Calculated properties

Q: What does one-shot HSE06 on r2SCAN+rVV10 orbitals and geometries give for a free-standing (101) slab of polar orthorhombic (Pca21) Hf0.5Zr0.5O2 with 8 cation layers (polar axis c, Hf and Zr in alternate planes, at -3% biaxial strain, bare, faces named by its polarization as cut) (remark: not checked against measurements; the film left that phase as it relaxed, and what it became depends on the search; the k-mesh can miss a band edge)?
A: The ionization potential (IP) on the positive-polarization side is 6.88 eV, the IE of the P⁻ face is 7.06 eV, the E_vac − E_CBM at the positive polar face is 2.20 eV, the electron affinity (EA) on the face with negative polarisation charge is 2.38 eV and the calculated E_g (counting any surface states) is 4.68 eV.

Task: estimate the r2SCAN+rVV10 result for a vacuum-separated HfO2 (111) slab containing 5 cation layers and constructed from the monoclinic structure (space group P21/c) (1 H2O adsorbed on each surface per 49 Å² cell) (remark: the same calculation in HSE06 missed its lab check; sensitive to the arrangement of H; the k-mesh can miss a band edge).
Answer: IE from the bulk valence band edge (two-face mean) 7.12 eV

Task: estimate the HSE06 on r2SCAN+rVV10 geometries result for a vacuum-separated ZrO2 (001) slab containing 2 cation layers and constructed from the monoclinic structure (space group P21/c) (2 H2O adsorbed on each surface per 27 Å² cell) (remark: not checked against measurements; sensitive to the arrangement of H; the k-mesh can miss a band edge).
Answer: ionisation energy I (mean of top and bottom faces) 7.26 eV, mean electron affinity of the two faces 1.71 eV and calculated E_g (counting any surface states) 5.56 eV